{"formula": "thermal ALD of Ir on Ir(100) from Ir(acetylacetonate)(CO)2, followed by CH3OH", "case": "doses: 10 Pa for 2 s then 100 Pa for 10 s, with 5 s purges, acac: acetylacetonate", "xc": "a mean-field microkinetic model on r2SCAN+rVV10//rev-vdW-DF2 (worse than guessing on published processes)", "remark": "this model missed its lab check; the model has no sink for the precursor's carbon, so any that stays limits growth; no growth of Ir, with solid C favoured; that may be false, as this functional puts deposition too far uphill", "net Ir atom uptake per ALD cycle at 100 °C [atoms/nm²]": 0.00, "net Ir atom uptake per ALD cycle at 200 °C [atoms/nm²]": 0.00, "net Ir atom uptake per ALD cycle at 300 °C [atoms/nm²]": 0.00, "net Ir atom uptake per ALD cycle at 400 °C [atoms/nm²]": 0.00}